First-principles data

| crystal | system | theory | remark | result |
|---|---|---|---|---|
| reaction [Pd(H2O)4]²⁺ + C3H3N2⁻ ⇌ [Pd(C3H4N2)(OH)(H2O)2]⁺ + H2O in aqueous solution | ligand, in any protonation state: pyrazole | r²SCAN-D4/SMD//B3LYP-D4 with no outer waters | the same calculation in ωB97M-V/SMD missed its lab check; the method's mean absolute error on like measurements is 8.8 log units | decadic logarithm of the complexation constant at 25 °C 33.5 |
| an O vacancy with added 2 F near the interface of amorphous SiO2 on amorphous InGaZnO4 | 2.2 Å into the amorphous InGaZnO4 from interface 2 | r²SCAN | one site in one model; the defect moves or rebonds away from this site; an unsure charge correction; a lower structure may be missing; not checked against measurements | passivation reaction energy at the midgap Fermi level of amorphous InGaZnO4, chemical potential set by F2 molecules (negative if exothermic) -6.03 eV; passivation energy from 2 HF with H2 as by-product, negative when exothermic, Fermi level mid-gap in amorphous InGaZnO4 -0.39 eV |
| iPr-amd adsorbed on Cu(111) | iPr-amd: N,N'-diisopropylacetamidinate | rev-vdW-DF2 | - | shortest N-Cu distance (adsorbate N, surface Cu) 1.97 Å; length of the longest C-C bond within the adsorbed species 1.53 Å; longest intra-adsorbate C-N bond length 1.48 Å |
| H-covered Si(110) surface, apart from the reacting sites | reaction SiHCl3(g) → SiCl3* + H* (dissociative adsorption) at two top atoms that surface each other across a trough (bare Si and bare Si), 1.25 nm² surface cell | transition-state theory on HSE06-D3(BJ)//r²SCAN+rVV10 | r2SCAN+rVV10 missed its lab check on barriers | log10 r (r in s⁻¹ per free site), from the gas phase at 1 Torr and 400 °C 3.7; log10 r (r in s⁻¹ per free site), from the gas phase at 1 Torr and 600 °C 3.4; log10 r (r in s⁻¹ per free site), from the gas phase at 1 Torr and 800 °C 3.2; log10 r (r in s⁻¹ per free site), from the gas phase at 1 Torr and 1000 °C 3.2; log k (base 10, s⁻¹) referenced to the adsorbed state, T = 400 °C 11.1; log k (base 10, s⁻¹) referenced to the adsorbed state, T = 600 °C 11.4 |
| tetragonal perovskite BaO3Ti | Co_Ti center | r²SCAN | the perfect host is probably unstable at 0 K | QTAIM charge of the Co atom with the defect in the +3 charge state 1.73 e; QTAIM charge of the Co atom with the defect in the +2 charge state 1.78 e; QTAIM charge of the Co atom with the defect in the -1 charge state 1.65 e; QTAIM charge of the Co atom with the defect in the -2 charge state 1.38 e; QTAIM charge of the Co atom with the defect in the -3 charge state 1.15 e |
| gas-phase dissociation BBr3(thf) → BBr2(thf) + Br | thf: tetrahydrofuran | PBE0-D3(BJ)//ωB97X-D3(BJ) | not checked against measurements | bond dissociation energy at 0 K 4.06 eV |
| gas-phase dissociative ionization e⁻ + PhNO2 → C6H4NO2⁺ (SMILES O=[N+]([O-])c1[c]cccc1) (rearranged) + H + 2 e⁻ | parent molecule: nitrobenzene | CCSD(T)//ωB97X-D3(BJ) | - | thermochemical threshold at 0 K 12.54 eV |
| amorphous Si2N2O network | reaction Si-N + H2O → Si-OH + H-N of one molecule with one Si-N bond, scission of a representative 1.75 Å bond, with 4 N around the attacked silicon and 3 Si around the leaving nitrogen, whose other bonds lie 109° and 121° from it | transition-state theory on r²SCAN+rVV10 | not checked against measurements; a learned potential made the glass; may be several orders of magnitude too high; the attacked bond doesn't fully break; no tunnelling or back reaction | log₁₀ of the elementary-step rate constant in s⁻¹ once the molecule has reached the bond, at 25 °C -27.2; log10 of the reaction rate per bond in s⁻¹ at 25 °C, in equilibrium with the gas at 1 bar -29.9 |